Computed values

antipolar o-Hf0.5Zr0.5O2 (201) film (Pbca, freestanding, 8 cation layers thick), Miller indices referred to a 10.0 × 5.2 × 5.1 Å cell, alternating Hf and Zr planes, 6 H2O adsorbed per 75 Å² cell on each surface / r²SCAN+rVV10 (remark: not checked against measurements; some molecules are loosely bound and turn easily; sensitive to the arrangement of H) / size of the vacuum-level shift from one face to the other: 0.23 eV / ionisation energy minus that of the adsorbate-free film (taken from the bulk valence band edge, mean of both sides): 0.40 eV